DFT results

crystal & space group & system & method & remark & result \\
\hline
Al$_2$SbAs & P$\bar{4}$m2, #115 & $\mathrm{Ir_{Al}}$, alloy with an ordered atomic arrangement & DD-RSH-CAM & - & 300 K emission peak width (FWHM) for capture of a CBM electron by the +1 charge state 0.24 eV \\
Al$_4$Sb$_3$As & P$\bar{4}$3m, #215 & $\mathrm{Ta_{i}}$, alloy with an ordered atomic arrangement & HSE & a lower state may be missing; this method missed its lab check & highest stable charge state 2 e; lowest value of q among the stable charge states 0.00 e \\
bare Si(100) p(2×2) surface with tilted dimers & - & N atom (in C8H21N2Si; bonded to H, C and Si) of reacted SiH2(NHtBu)2 (split into C8H21N2Si (on Si) and H (on Si)), adsorption density 0.42 nm⁻² & r2SCAN+rVV10 & other products may be lower & N–H bond length 1.01 Å; N–C bond length 1.48 Å; N–Si bond length 1.70 Å; height h above the top non-H atom of the adsorbate-free slab 3.2 Å \\
a shorted capacitor of tetragonal (P4mm) PbTiO3 (001) between VN(001) electrodes & - & 16 cation planes thick, ending in TiO2 below and PbO above, rock-salt VN strained to fit the film, abrupt single-domain model, at the bottom electrode & PBEsol on r2SCAN+rVV10 geometries & the same calculation in r2SCAN+rVV10 missed its lab check; the electrode is strained by up to 5.3%; sensitive to spin; carriers spilled into the film in r2SCAN+rVV10, so barriers and fields reflect a pinned band edge, not the interface; electrons in the film probably pin an interface's barrier; sensitive to the k-mesh; includes any change in the interface's bonding & Δφ$_{Bn}$ on switching P from pointing toward the electrode to pointing away from it 0.29 eV \\
h-BN & P6$_3$/mmc, #194 & $\mathrm{N_{B}}$, M$_{tot}$ = 1 μ_B at q = +1, M$_{tot}$ = 0 μ_B at q = 0 & DD-r2SCAN & - & (+/0) level relative to the valence band maximum 2.60 eV; (+/0) level's depth below the conduction band minimum 4.13 eV \\
Ru$_2$Al$_3$ & I4/mmm, #139 & $\mathrm{Sn_{Al}}$, lowest-energy inequivalent site, rich limits bounded by the elemental phases or spontaneous vacancy formation, competing compounds not considered & PBEsol on r2SCAN geometries & not checked against measurements & heat of solution of bulk tin at the Ru-rich limit -0.07 eV; heat of solution of bulk tin at the Al-rich limit 1.05 eV \\
reaction Ni(tmeda)Cl* + AlH(CH3)2Cl* → Ni(tmeda)(CH3)Cl* + AlH(CH3)Cl* on Al-terminated NiAl(100) & - & tmeda: tetramethylethylenediamine & harmonic transition-state theory on r2SCAN+rVV10//rev-vdW-DF2 & the same calculation in rev-vdW-DF2 missed its lab check on barriers; a bond is so stretched that an adsorbate may be little more than its pieces; only an estimate, as no saddle converged & log10(k$_f$/s⁻¹) at 200 °C, per site at unit coverages 3.6; log10(k$_f$/s⁻¹) at 300 °C, per site at unit coverages 5.1; log10(k$_f$/s⁻¹) at 400 °C, per site at unit coverages 6.2; base-10 logarithm of the per-site reverse rate constant in s⁻¹ at 300 °C and unit coverages 9.8 \\
adsorbate-free Mo (110) facet & - & C atom (bonded to 2 H, O and C; one of 3 alike) of intact adsorbed (3-aminopropyl)triethoxysilane, adsorption density 0.65 nm⁻² & PBEsol ΔSCF on r2SCAN+rVV10 geometries & its lab check passed, but had no case like this & C 1s binding energy (referenced to the Fermi level, calibrated to one measured line) 286.52 eV \\